Compound	Case	Functional	Remark	Thermodynamic threshold energy at 0 K [eV]
the gas-phase dissociative ionization e⁻ + Cu(acac)(NCMe) → Cu(acac)⁺ + MeCN + 2 e⁻	NCMe: acetonitrile, acac: acetylacetonato	B2GP-PLYP-D3(BJ)//ωB97X-D3(BJ)	not checked against measurements; the double hybrid and the other functionals disagree	9.66
appearance of O⁺ from gaseous AlOCl₂ under electron impact (co-products: AlCl₂ + 2 e⁻)	-	CCSD(T)//ωB97X-D3(BJ)	not checked against measurements	18.06
dissociative electron ionisation of an isolated CHClBrI molecule giving neutral CClBrI, H⁺ and 2 outgoing electrons	-	CCSD(T)//ωB97X-D3(BJ)	-	17.53
gas-phase dissociative ionization e⁻ + SiF2(NMe2) → SiF2 + NMe2⁺ + 2 e⁻	-	B2GP-PLYP-D3(BJ)//ωB97X-D3(BJ)	not checked against measurements; a ground state's spin is unsure; the ion is taken intact, though it has a lower isomer	10.92
the gas-phase dissociative electron attachment e⁻ + FeI(CO)3 → Fe(CO)3⁻ + I	-	B2GP-PLYP-D3(BJ)//ωB97X-D3(BJ)	not checked against measurements; a ground state's spin is unsure; spin-contaminated	1.13
gas-phase dissociative ionization e⁻ + InMe(NiPr2) → InMe⁺ + NiPr2 + 2 e⁻	-	ωB97M-V//ωB97X-D3(BJ)	not checked against measurements	8.44
dissociative attachment of a free electron to MoF$_6$ (gas phase, products MoF$_5$⁻ and F)	-	PBE0-D3(BJ)//ωB97X-D3(BJ)	not checked against measurements	0.43
gas-phase dissociative electron attachment e⁻ + AlH(vinyl) → Al(vinyl)⁻ + H	-	r2SCAN-D4//ωB97X-D3(BJ)	not checked against measurements	1.79
dissociative ionization of gas-phase CHFClI by electron impact to give CHFI⁺ + Cl + 2e⁻	-	PBE0-D3(BJ)//ωB97X-D3(BJ)	-	11.53
electron-induced heterolytic dissociation CHF$_2$CF$_2$CHF$_2$ → CHF$_2$CF$_2$⁻ + CHF$_2$⁺ in the gas phase	parent molecule: 1,1,2,2,3,3-hexafluoropropane	ωB97M-V//ωB97X-D3(BJ)	not checked against measurements	10.92
dissociation of an isolated WOCl$_4$(AsH$_3$) molecule into WCl$_4$(AsH$_3$) and O⁻ upon capture of a free electron	-	ωB97M-V//ωB97X-D3(BJ)	not checked against measurements	4.05
dissociative ionization of gas-phase AsH$_2$ by electron impact to give AsH⁺ + H + 2e⁻	-	PBE0-D3(BJ)//ωB97X-D3(BJ)	not checked against measurements	12.51
reaction SiHCl$_2$I(g) + e⁻ → SiCl$_2$I⁺(g) + H⁻(g) + e⁻	-	ωB97M-V//ωB97X-D3(BJ)	not checked against measurements	10.56
gas-phase dissociative ionization e⁻ + AlMe3(C2H4) → AlMe3⁺ + C2H4 + 2 e⁻	-	PBE0-D3(BJ)//ωB97X-D3(BJ)	not checked against measurements	9.08
gas-phase ion-pair formation e⁻ + AlH(NEtMe) → Al(NEtMe)⁺ + H⁻ + e⁻	-	r2SCAN-D4//ωB97X-D3(BJ)	not checked against measurements	8.93
the gas-phase dissociative ionization e⁻ + WSCl2 → WSCl + Cl⁺ + 2 e⁻	-	r2SCAN-D4//ωB97X-D3(BJ)	not checked against measurements; a ground state's spin is unsure	17.66
the gas-phase dissociative electron attachment e⁻ + Al(SiMe3)Cl2 → AlCl2⁻ + SiMe3	-	PBE0-D3(BJ)//ωB97X-D3(BJ)	not checked against measurements	0.76
gas-phase dissociative electron attachment e⁻ + MoMeCl → MoCl + CH3⁻	-	r2SCAN-D4//ωB97X-D3(BJ)	not checked against measurements	2.35
gas-phase dissociative ionization e⁻ + InMe(OiPr) → InMe⁺ + OiPr + 2 e⁻	-	B2GP-PLYP-D3(BJ)//ωB97X-D3(BJ)	not checked against measurements	9.28
electron-impact fragmentation of TaCl$_3$(NH$_2$) gas into the positive ion TaCl$_3$⁺ and the negative ion NH$_2$⁻	-	ωB97M-V//ωB97X-D3(BJ)	not checked against measurements	11.03
the gas-phase dissociative electron attachment e⁻ + RhCp(CO)(N2) → Rh(CO)(N2) + Cp⁻	-	PBE0-D3(BJ)//ωB97X-D3(BJ)	not checked against measurements	1.46
gas-phase dissociative electron attachment e⁻ + AlH(NHtBu) → Al(NHtBu) + H⁻	-	ωB97M-V//ωB97X-D3(BJ)	not checked against measurements	0.86
gas-phase dissociative electron attachment e⁻ + MeCN → CH2CN + H⁻	parent molecule: acetonitrile	r2SCAN-D4//ωB97X-D3(BJ)	not checked against measurements	3.11
gas-phase dissociative electron attachment e⁻ + Si(iPr)F3 → SiF3 + iPr⁻	-	ωB97M-V//ωB97X-D3(BJ)	not checked against measurements	4.36